DFT results

[r2SCAN+rVV10//rev-vdW-DF2] surface reaction NHCHCHNH_ads → NHCHCHN_ads + H_ads on NiAl(110), Al/Ni termination (remark: the same calculation in rev-vdW-DF2 missed its lab check): activation energy (Ea) relative to the adsorbed reactant state = 0.98 eV, TS energy vs. gas-phase reactant = -1.62 eV
[r2SCAN-D4/SMD//B3LYP-D4] Si–Si bond rupture on H₂O attack in aqueous medium (silicon represented by the cluster Si(SiH3)F2–SiH3), extra explicit H2O: 3, medium: pure water, mechanism: associative (remark: this method missed its lab check): Gibbs free energy of the reactant complex relative to the separated reactants at 25 °C = 18.3 kJ/mol, Gibbs activation energy ΔG‡ of TS1 measured from the separate reactants (2 H transfers with formation of the Si-O bond, 25 °C) = 37.5 kJ/mol, G(first intermediate, adduct) − G(separated reactants) at 25 °C = 22.9 kJ/mol, free energy of the Si–Si cleavage transition state TS2 at 25 °C relative to the reactants at infinite separation = 71.2 kJ/mol, Gibbs free energy change at 25 °C from the separated reactants to the second intermediate, with the bond broken and a new group bonded to the central atom = 54.0 kJ/mol, G(product complex) − G(separated reactants) at 25 °C = -99.6 kJ/mol
[PBE0-D3(BJ) on r2SCAN+rVV10 geometries] phosphosilicate glass with one P to eight Si (modelled as Si32P4O74), reaction P-O + NH3 → P-NH2 + H-O of one molecule with one P-O bond, lowest found in a search over such bonds (remark: the same calculation in r2SCAN+rVV10 missed its lab check on reaction energies; the glass is a bond-switching model): energy change on reaction, starting from the free gas and the gas-free glass (negative when favoured) = -0.56 eV
[r²SCAN] Rh (fcc) sigma-9 (221)[1-10] symmetric tilt boundary containing Ni, site of lowest segregation energy, one solute atom per 0.87 nm²: shortest Ni-Rh distance from the solute = 2.59 Å, Bader charge of the nickel solute = 0.24 e, local magnetic moment of the Ni solute from Hirshfeld analysis = 0.74 μB, V_Voronoi of the Ni solute = 13.2 Å^3
[ωB97M-V//ωB97X-D3(BJ)] reaction S(O)H⁺(g) → SO⁺(g) + H(g) (remark: not checked against measurements): dissociation energy (T = 0 K) = 2.82 eV
[r2SCAN with HSE06 band edges] ferroelectric NbLiO3 (R3c), point defect Ru_Nb (remark: less sure for a partly filled d or f shell; a charge may not be stable; the host's gap is unsure): (3+/2+) CTL above the VBM = 1.25 eV, (3+/2+) CTL below the CBM = 3.78 eV, (2+/1+) CTL above the VBM = 1.47 eV, (2+/1+) CTL below the CBM = 3.56 eV
[DD-RSH-CAM] normal spinel Al2MgO4, point defect Ba_Mg (remark: a charge may not be stable; the host's gap may be too wide): (4+/3+) CTL above the VBM = 1.04 eV, (4+/3+) CTL below the CBM = 8.19 eV
[optB88-vdW//rev-vdW-DF2] Mo(cyclo[C(CH2)CHCHCHCHCH]) adsorbed at the (110) face of Mo (remark: the same calculation in rev-vdW-DF2 missed its lab check): formation energy, ΔE_form, using solid Mo, CH4 gas and H2 gas as references = 5.54 eV
[a collision-limit estimate on ωB97M(2)//PBE0-D3(BJ) with Lindemann falloff] gas-phase reaction CH3C(CH2)NH2 → CH3C(CH2)NH + H (remark: not checked against measurements): log10 of the upper limit to the rate constant in s⁻¹ at 300 °C in 100 Pa of N2 = -17.7
[r2SCAN-D4//ωB97X-D3(BJ)] gas-phase dissociation i-C3F7OCH3 → CH3OC(CF3)2 + F, parent molecule: heptafluoroisopropyl methyl ether (remark: not checked against measurements): BDE at 0 K = 4.58 eV
[optB88-vdW//rev-vdW-DF2] on Ni(111), the step Ni(CH3NC(CH3)NCH2)(a) → Ni(a) + CH3NC(CH3)NCH2(a) (remark: the same calculation in rev-vdW-DF2 missed its lab check): activation energy (Ea) relative to the adsorbed reactant state = 0.34 eV
[r2SCAN on r2SCAN+rVV10 geometries] 2H-MoSe2 (P63/mmc) with Ta on 4.17% of the Mo sites (6.7×10²⁰ cm⁻³), bulk layered crystal, periodic array of neutral dopants, at the undoped r2SCAN+rVV10 lattice (remark: not checked against measurements): spin-orbit-induced change in the band-filling energy Ev − EF of the undoped host at equivalent rigid-band hole doping = 0.000 eV
[RPBE//rev-vdW-DF2] C2H5* → CH3CH* + H* step on the Si-terminated PtSi(011) slab (axes b < a < c) (remark: not checked against measurements): reaction energy with each species adsorbed separately = 0.92 eV
[ωB97M-V/SMD//B3LYP-D4] third transition state in the aqueous cleavage of the Si-N bond of SiF3-NHSiH3 (a cluster model of silicon nitride) by HF with H3PO4, 3 further explicit waters, etchant at 1 mol/L, its parts already together, associative path; at this point: Si-O forms: Si(central)–N(leaving) Wiberg index = 0.47, IAO net charge q(Si) of the central atom = 2.05 e, leaving-nitrogen IAO charge = -0.95 e, Wiberg bond order of the Si–O bond being formed = 0.05
[ωB97M-V//ωB97X-D3(BJ)] Ge(SH)2⁻(g) → Ge(SH)⁻(g) + SH(g) (remark: not checked against measurements): dissociation energy (T = 0 K) = 3.22 eV
[r²SCAN] a-InGaZnO4 (cooling rate 270 K/ps), Ga atom (bonded to 4 O at 1.82 to 1.90 Å), non-defective cell, melt-quench realization 1 (remark: such values missed their lab check; a learned potential made the glass): ⁷¹Ga quadrupolar coupling constant C_Q = 15.3 MHz, electric-field-gradient (EFG) asymmetry η = 0.48
[rev-vdW-DF2] the reaction CH2CH* → CH2* + CH* on Si-terminated NbSi2(10-12) (remark: not checked against measurements): reaction energy with each species adsorbed separately = -0.30 eV
[r²SCAN] non-crystalline In-Ga oxide of metal composition In:Ga = 1:1, O atom (bonded to 1 In and 2 Ga; 3.98 Å from the defect) at interstitial H (charge -1; as a hydroxyl; nearest metals In at 2.4 Å, In at 2.5 Å, Ga at 2.8 Å, In at 2.9 Å and In at 3.0 Å) (remark: such values missed their lab check; a learned potential made the glass; it may ionize in a larger cell; metals trap two of the electrons, and in HSE06 such forms are almost never as stable as charge +1; includes a lasting rearrangement of the glass): oxygen-17 quadrupolar coupling C_Q = 6.55 MHz, electric-field-gradient (EFG) asymmetry η = 0.40
[r²SCAN] TaLiO3 (R3c), LiNbO3-type, (11-20)[1-100] shear, other stress components relaxed (remark: past the first instability in r2SCAN): ρv² of the slowest elastic wave under 17.5% shear strain = -2.7 GPa
[rev-vdW-DF2] SiCl adsorbate on Si-terminated RhSi(011) with the MnP structure (lattice axes b < a < c): net Bader charge of the adsorbate = 0.31 e, work function change upon adsorption at one adsorbate per 1.58 nm² = 0.10 eV, upper end of the adsorbate's harmonic vibrational spectrum = 526 cm-1
[r2SCAN+rVV10] bare Cu(111): work function φ = 4.93 eV
[r²SCAN] non-crystalline In-Ga oxide of metal composition In:Ga = 3:1, 14 O atoms (those within 4 Å of the defect) at an O vacancy holding two H (charge 0; as two H on metals; the missing O was bonded to 1 In and 2 Ga; nearest metals Ga at 1.9 Å, Ga at 2.0 Å, In at 2.3 Å, In at 3.2 Å and Ga at 3.2 Å) (remark: not checked against measurements; a learned potential made the glass): average initial-state O 1s core-level binding energy shift relative to the same atoms in the defect-free structure = 0.03 eV
[r2SCAN on HSE06 geometries] alpha-quartz SiO2 (P3221), interstitial Cu, charge 0, spin 1/2, about C2 symmetry, nucleus: O with 2 Si at 1.60 to 1.64 Å, 3.56 Å from the atom with the most spin, mean of 2 alike (remark: this charge is never the stable one): nuclear quadrupole coupling constant of ¹⁷O = -5.21 MHz, ∫(ρ↑ − ρ↓) dV over the atom's Voronoi cell = 0.011 electrons
[optB86b-vdW] antiparallel bilayer of HfS2 on H-MoTe2 in AbA CbA stacking, stacking listed bottom to top, anions in uppercase, layers strained to a common in-plane lattice constant (remark: not checked against measurements; rough, as the gap is nearly or fully closed): VBM relative to the vacuum level above = -5.412 eV, vacuum-aligned CBM (top-side vacuum reference) = -5.387 eV